First-principles data

compound	space group	case	theory	remark	result
Ti₂WTaSi₄	#25	-	SevenNet-l3i5 (machine-learned potential)	-	E_form -0.41 eV per atom
HfOsIrAl	F-43m	-	PET-OMAD-S (machine-learned potential)	-	V/N 15.2 Å³/atom
Lu₂Ba₂O₅	#123	-1.5% equibiaxial strain in (001)	DFT-r2SCAN	-	strain perpendicular to the (001) plane 1.460 %
Pb₂NH	#164	-	DFT-PBEsol	-	density of states within about 0.2 eV of the Fermi energy 0.302 states/eV per atom; ⟨vF⟩ 6.259 10⁵ m/s
Cr₂SiMoC₄	#156	-	DFT-PBEsol	without LO-TO splitting	highest phonon wavenumber at q = 0 (without LO–TO splitting) 783 1/cm
NiLiMg₂	#123	-	DFT-PBEsol	-	E_form -0.04 eV per atom
CdLi₂F₆	#225	-	DFT (LDA)	without LO-TO splitting	highest phonon wavenumber at q = 0 (without LO–TO splitting) 545 1/cm
Y2AsTe	R-3m	-	DFT-r2SCAN	-	min. optical phonon freq. at Γ (imag. as negative) 119.5 1/cm